First-principles data

| Compound | System | Method | N–Rh–N valence angle [deg] |
|---|---|---|---|
| gaseous Rh(iPr-amd)(C2H4)⁺ | doublet, cation of: (N,N'-diisopropylacetamidinato)(ethylene)rhodium | ωB97X-D3(BJ) | 66 |